Computed values

MACE-MPA-0 (machine-learned potential) predicts that Sn2ZrSiO6 (space group Amm2) has a lowest optical phonon at the zone centre (negative if imaginary) of -50.25 cm⁻¹.
MEAM (force field) predicts that MnCoNi6 (space group #123) (-1.5% uniaxial deformation along [001]) has a volume of 11 Å³ per atom.
DFT (PBE) gives CdBe3SSe3 (space group #160) a volume of 19 Å³ per atom.
revPBE gives LaScO3 (space group P3m1) (at 2 GPa) a mean electron effective mass of 1.03 electron masses.